{"formula": "hexagonal AlSe", "sg": "P6_3mc, no. 186", "case": "Br_{Se} defect (site 4 of 4), 1 in every 24 substituted", "xc": "SevenNet-0 (machine-learned potential)", "remark": "doubtful: it includes the strain energy of another functional's geometry", "substitutional energy [eV]": -0.07}
{"formula": "rhombohedral PbSnRu2O6", "sg": "R3, no. 146", "case": "Ru-site vanadium (site 1 of 2), 1 in every 6 substituted", "xc": "r²SCAN", "substitutional energy [eV]": -4.53}
{"formula": "trigonal IrGe4", "sg": "P3_121, no. 152", "case": "Au_{Ir} defect, 1 in every 6 substituted", "xc": "PET-OMat-S (machine-learned potential)", "substitutional energy [eV]": 1.74}
{"formula": "orthorhombic La5Rh2Au", "sg": "Fmmm, no. 69", "case": "Ag_{Rh} defect, 1 in every 8 substituted", "xc": "r²SCAN", "substitutional energy [eV]": 1.35}
{"formula": "3R-ScCuO2", "case": "Ca_{Sc} defect, 1 in every 7 substituted", "xc": "MACE-MPA-0 (machine-learned potential)", "substitutional energy [eV]": 2.26}
{"formula": "monoclinic MgRh2PdB", "sg": "P2/m, no. 10", "case": "Cu_{Pd} defect, 1 in every 6 substituted", "xc": "r²SCAN", "substitutional energy [eV]": 0.28}
{"formula": "B33 ZrAl", "case": "Na_{Zr} defect, 1 in every 12 substituted", "xc": "HSE06", "substitutional energy [eV]": 2.72}
{"formula": "triclinic Pd5Se2", "sg": "P-1, no. 2", "case": "P_{Se} defect, 1 in every 8 substituted", "xc": "HSE06", "remark": "doubtful: it includes the strain energy of another functional's geometry", "substitutional energy [eV]": -1.09}
{"formula": "wolframite-type MgMoO4", "sg": "P2/c, no. 13", "case": "Hf_{Mo} defect, 1 in every 4 substituted", "xc": "r2SCAN+rVV10", "substitutional energy [eV]": 0.49}
{"formula": "tetragonal Nb2Ge", "sg": "I4/mcm, no. 140", "case": "Ti_{Nb} defect, 1 in every 16 substituted", "xc": "r²SCAN", "substitutional energy [eV]": -0.40}
{"formula": "Heusler FeCo2Ge", "case": "Zn_{Fe} defect, 1 in every 8 substituted", "xc": "PET-OMat-S (machine-learned potential)", "substitutional energy [eV]": -0.02}
{"formula": "tetragonal ordered Sn0.2Ge0.8", "sg": "I4_1/a, no. 88", "case": "In_{Sn} defect, 1 in every 6 substituted", "xc": "OFR2", "remark": "doubtful: it includes the strain energy of another functional's geometry", "substitutional energy [eV]": 0.30}
{"formula": "monoclinic Sn3PtS7Se", "sg": "Cm, no. 8", "case": "N_{S} defect (site 4 of 5), 1 in every 14 substituted", "xc": "PBEsol", "substitutional energy [eV]": 2.75}
{"formula": "monoclinic CuZnF5", "sg": "C2/c, no. 15", "case": "Cl_{F} defect (site 1 of 3), 1 in every 20 substituted", "xc": "LDA", "remark": "not the ground state; doubtful: it includes the strain energy of another functional's geometry", "substitutional energy [eV]": 1.79}
{"formula": "MgHgSe2", "sg": "P1", "case": "Li substituting for Hg (site 1 of 2), 1 in 8", "xc": "PET-OMat-S+D3(BJ) (machine-learned potential)", "substitutional energy [eV]": -1.22}
{"formula": "orthorhombic Ta3B4", "sg": "Immm, no. 71", "case": "Cu_{Ta} defect (7-fold site), 1 in every 15 substituted", "xc": "HSE06", "substitutional energy [eV]": 2.75}
{"formula": "cubic Laves phase NbCo2", "case": "Mg_{Co} defect, 1 in every 16 substituted", "xc": "PBEsol", "substitutional energy [eV]": 1.44}
{"formula": "trigonal ordered K1.5Na0.5MoO4", "sg": "P-3m1, no. 164", "case": "N_{O} defect (3-fold site), 1 in every 24 substituted", "xc": "HSE06", "substitutional energy [eV]": 5.29}
{"formula": "cubic TaCo2Al", "sg": "Fm-3m, no. 225", "case": "Pd_{Co} defect, 1 in every 16 substituted", "xc": "SevenNet-l3i5 (machine-learned potential)", "substitutional energy [eV]": 0.00}
{"formula": "SrBeF4", "sg": "P21/c", "case": "Cu substituting for Be, 1 in 8", "xc": "MACE-MPA-0 (machine-learned potential)", "substitutional energy [eV]": 6.13}
{"formula": "tetragonal Ca2RuRh3Si4", "sg": "P-4m2, no. 115", "case": "Co_{Rh} defect (site 2 of 3), 1 in every 12 substituted", "xc": "PBEsol", "substitutional energy [eV]": 1.00}
{"formula": "hexagonal LaIr", "sg": "P6_3/mmc, no. 194", "case": "Y_{La} defect, 1 in every 16 substituted", "xc": "PBEsol", "substitutional energy [eV]": 0.00}
{"formula": "InGa3P2Sb2", "sg": "P-4m2", "case": "Si substituting for Ga (next to 4 Sb), 1 in 12", "xc": "LDA", "remark": "doubtful: it includes the strain energy of another functional's geometry", "substitutional energy [eV]": 1.11}
{"formula": "trigonal SrBi2O6", "sg": "P-31m, no. 162", "case": "Ba_{Sr} defect, 1 in every 6 substituted", "xc": "MACE-MPA-0 (machine-learned potential)", "substitutional energy [eV]": 0.19}